crystal & space group & functional & direction-averaged hole mass [m0] \\
\hline
Sr$_{3}$As$_{2}$S$_{6}$ & R3c & r2SCAN, without spin-orbit coupling, averaged at 300 K, over all directions & 1.82 \\
Cd$_{2}$(OH)$_{2}$ClF & Pmc2$_{1}$ & r2SCAN+rVV10, averaged at 300 K & 2.05 \\
NaGaSe2 & I-42d & r2SCAN+rVV10, without spin-orbit coupling, averaged at 300 K, over all directions & 0.64 \\
Be$_{4}$ZrN$_{4}$ & P4/nbm & r2SCAN, without spin-orbit coupling, averaged at 300 K, over all directions & 0.51 \\
Ba$_{3}$In$_{4}$O$_{9}$ & R32 & r2SCAN, averaged at 300 K, over all directions & 2.48 \\
ordered ZnSe$_{0.2}$S$_{0.8}$ & I$\bar{4}$m2 & r2SCAN, averaged at 300 K, over all directions & 0.77 \\
HgAl$_{2}$O$_{4}$ & Fd$\bar{3}$m & r2SCAN+rVV10, averaged at 300 K & 1.15 \\
Ac$_{3}$AgSiSe$_{7}$ & P6$_{3}$ & r2SCAN+rVV10, without spin-orbit coupling, averaged at 300 K, over all directions & 1.95 \\
ordered In$_{0.25}$Ga$_{0.75}$BO$_{3}$ & R$\bar{3}$ & r2SCAN+rVV10, averaged at 300 K & 3.85 \\
Mg$_{11}$CdZn$_{12}$O$_{24}$ & Pm & r2SCAN+rVV10, averaged at 300 K & 4.66 \\
As$_{2}$S$_{3}$ & Pmn2$_{1}$ & r2SCAN+rVV10, without spin-orbit coupling, averaged at 300 K, over all directions & 1.45 \\
MnSe & P6$_{3}$mc & r2SCAN+rVV10, without spin-orbit coupling, averaged at 300 K, over all directions & 1.40 \\